First-principles data

We ran PBEsol+DMFT on a (110)-oriented Fe4Pt5 surface (space group #139) (film thickness 5.7 Å) and found that its largest persistent d-electron local moment in the paramagnet is 2.961 Bohr magnetons and its largest instantaneous d-shell magnetic moment is 3.065 Bohr magnetons.
When TlMnSbI6 (space group #149) is calculated with PBEsol+DMFT, the largest persistent d-electron local moment in the paramagnet is 4.868 Bohr magnetons and the largest instantaneous d-shell magnetic moment is 4.881 Bohr magnetons.
When substitutional As on the Co site in fct CoPt (site fraction 1/16) is calculated with PBEsol+DMFT, the largest persistent d-electron local moment in the paramagnet is 1.507 Bohr magnetons and the largest instantaneous d-shell magnetic moment is 1.879 Bohr magnetons.
We ran PBEsol+DMFT on a (001) surface slab of NiAu (thickness ≈ 14 Å, Pd substituted for the outermost Au) and found that its largest persistent d-electron local moment in the paramagnet is 0.598 Bohr magnetons, its largest instantaneous d-shell magnetic moment is 1.049 Bohr magnetons and its quasiparticle mass enhancement is 2.833.